First-principles data

Au1 Ba1 Sc1 Te3 (space group Cmcm, orthorhombic), under biaxial strain of -0.8% in the (001) plane by revPBE0 => theoretical band gap 1.56 eV
Hf1 Ni5 Y4 (space group P4/mmm, tetragonal) by GGA-PBEsol => formation energy per atom -0.38 eV per atom